1. Ba₄GeTeI₂ [No. 10], Sb substituting for Ge, 1/4 substitution: vdW-DF-cx (remark: doubtful: it includes the strain energy of another functional's geometry) substitution energy E_sub -1.48 eV
2. BaCoTe₂O₈ [No. 12], (100) surface, slab thickness = 12.7 Å: r2SCAN meta-GGA valence band maximum below the vacuum level 5.22 eV
3. Mg₄Pt₂Ga₃ [No. 12], (110) surface, slab thickness = 8.1 Å: r2SCAN meta-GGA WF 3.72 eV
4. SrMg5 [P6/mmm]: HISS average DOS within approximately ±0.4 eV of the Fermi level 0.480 states/eV per atom
5. ScPb₂BiO₆ [No. 14], (010) surface, slab thickness = 11.7 Å: MACE-MPA-0 (machine-learned potential) specific surface energy 0.67 J m⁻²
6. HfZr2CN2 [I4/mmm], (100) surface, 9.7 Å film: DFT (PBEsol) specific surface energy 3.25 J m⁻²
7. Au3Cu [Pm-3m], Cd substituting for Au, 1 in 24: HSEsol average DOS within approximately ±0.4 eV of the Fermi level 0.245 states/eV per atom
8. NiB4 [R-3m], (11-20) surface, 8.7 Å film: DFT (PBEsol) WF 5.31 eV